{"compound": "SnPb3Se3Te", "space_group": "R3m", "system": "(0001) plane strained biaxially by -1%", "method": "HSE06 hybrid DFT", "calculated smallest direct gap [eV]": 0.682}